[DFT-PBEsol] K4CuCl5 (space group R3m): electron effective mass = 0.63 m₀
[DFT-PBEsol] CsNa2Sb (space group R-3m, #166) (remark: without LO-TO splitting): top zone-centre optical mode = 177 cm^-1
[DFT-PBEsol] Ti2MnF9 (space group P-3m1, #164): V/N = 15 Å^3/atom
[DFT-PBEsol] GeSi5C2 (space group Pm, #6) (remark: doubtful: the k-mesh, or the interpolation on it, may be too coarse): mean density of states in a window of roughly ±0.2 eV centred on EF = 0.204 states/eV per atom
[DFT-PBEsol] Rb4CsI5 (space group Immm) (remark: without LO-TO splitting): top zone-centre optical mode = 85 cm^-1
[PBEsol0] Pb3SSe2 (space group P-3m1, #164): calculated bandgap = 1.2 eV
[Stillinger-Weber (force field)] zincblende CdS (space group F-43m, #216): B0 = 61 GPa [expt.: CdS (P63mc): bulk modulus = 59 GPa]
[DFT-PBEsol] W2IrPtNi2 (space group P4mm, #99), in the W2CoPtNi2 lattice (remark: doubtful): mean density of states in a window of roughly ±0.2 eV centred on EF = 0.927 states/eV per atom